* TiPt₂Ni (I4/mmm): PET-OMat-S (machine-learned potential) formation energy -0.77 eV per atom
* ZrWTi₂Si₄ (Pmmm): r2SCAN meta-GGA formation energy -0.32 eV per atom